Computed values

crystal, symmetry, case, functional, remark, result
Ca3In, Fm-3m, +0.75% biaxial strain in the (111) plane, CHGNet 0.3.0 (machine-learned potential), -, E_strain 0.563 meV per atom; avg. in-plane stress (+ = tension) 0.355 GPa
Sn3GeO8, C2/m, "+4.5% biaxial strain in the (010) plane, other dimensions held", rigid-ion Morse (force field), -, E_strain 63.74 meV per atom; avg. in-plane stress (+ = tension) 17.54 GPa
InScSTe2, -, "sheet, +2% biaxial strain in its plane", LDA, -, E_strain 7.209 meV per atom; mean in-plane stress (σ_xx + σ_yy)/2 (negative in compression) 2.075 N/m
TaCoW2, F-43m, +2% biaxial strain in the (001) plane, EAM (force field), not the ground state, E_strain 9.936 meV per atom; avg. in-plane stress (+ = tension) 5.147 GPa
Na3Li3Cl4I2, P2/m, -3% biaxial strain in the (100) plane, PET-MAD-S 1.6+D3(BJ) (machine-learned potential), -, E_strain 7.330 meV per atom; avg. in-plane stress (+ = tension) -1.869 GPa
Nb (columbium), -, "+2% biaxial strain in the (001) plane, other dimensions held", GGA-PBE, doubtful, E_strain 16.37 meV per atom
Ba3ZrTi2O9, P4/mmm, "+3% biaxial strain in the (100) plane, other dimensions held", SevenNet-0 (machine-learned potential), -, E_strain 26.82 meV per atom; avg. in-plane stress (+ = tension) 9.517 GPa
HfZr2TiO8, Cm, -2.4% uniaxial strain along [100], r²SCAN, -, E_strain 2.836 meV per atom; applied uniaxial stress (σ > 0 for tension) -2.666 GPa